r²SCAN+rVV10 gives KNaTe5 (space group Cmcm) a formation energy of -0.52 eV/atom.